GGA-PBE run on TaRhPt2 (space group Pmmn), element: Ta finished: Vzz(Ta) = 7.96 10²¹ V/m², tantalum quadrupole asymmetry parameter = 0.15, nuclear quadrupole coupling constant of tantalum-181 = 610.23 MHz, max. ν_NQR(¹⁸¹Ta) = 130.48 MHz